{"compound": "SiSn", "space_group": "Imm2", "method": "r²SCAN", "a-axis length [Å]": 4.233, "unit cell dimension b [Å]": 4.259, "length of lattice vector c [Å]": 30.12}
{"compound": "Na₂KP", "space_group": "Fm-3m", "system": "(110) surface, thickness t = 5.1 Å", "method": "PBEsol", "ionization potential (IP) [eV]": 2.30}
{"compound": "ZrY₂Mg₆", "space_group": "P6/mmm", "method": "PBEsol", "c33 [GPa]": 77.45, "c44 [GPa]": 18.94, "Voigt-Reuss-Hill Poisson ratio ν_VRH": 0.249, "polycrystalline longitudinal sound velocity [km/s]": 5.108, "polycrystalline transverse sound velocity [km/s]": 2.955, "elastic-constant Debye temperature TD [K]": 338.7}
{"compound": "Nb2WSi6", "space_group": "C222", "method": "r2SCAN+SOC", "remark": "doubtful: it includes the strain energy of another functional's geometry", "formation energy from the elements [eV atom⁻¹]": -0.43}
{"compound": "TiRh3", "space_group": "Pm-3m", "system": "(111) surface, 13.2 Å film", "method": "MS-PBEl", "density of states within about 0.2 eV of the Fermi energy [states/eV per atom]": 0.919}
{"compound": "Cu4MnSe4", "space_group": "I-42m", "system": "(001) surface, 11.1 Å film", "method": "optPBE-vdW", "electron work function [eV]": 4.67}
{"compound": "Au12CuIn3", "space_group": "P4/mmm", "system": "Pb substituting for In (site 1 of 2), 1 in 6", "method": "PBEsol", "energy of substitution [eV]": 0.95}
{"compound": "Sn₅S₆Se₄", "space_group": "Cm", "system": "substitutional indium impurity at the tin site (In_Sn) (next to 6 S), 1-in-10 replacement", "method": "HSE06+D3(BJ)", "energy of substitution [eV]": 0.83}
{"compound": "InGeI₃", "space_group": "Cmcm", "method": "LDA", "remark": "doubtful", "electron effective mass m* [m₀]": 0.31}
{"compound": "Pb₄Na₂Rb₂Sb₃As", "space_group": "Cm", "method": "r²SCAN", "formation energy from the elements [eV atom⁻¹]": -0.39}
{"compound": "lacunar spinel AlMo₄S₈", "space_group": "F-43m", "system": "substitutional titanium impurity at the molybdenum site (Ti_Mo), 1-in-8 replacement", "method": "HSE06", "remark": "doubtful", "total spin moment ms of the cell [μB]": 2, "largest atomic spin magnetic moment [μB]": 0.604}
{"compound": "RhHf₅Sb₂", "space_group": "I4/mcm", "method": "MACE-MPA-0 (machine-learned potential)", "formation energy from the elements [eV atom⁻¹]": -0.55}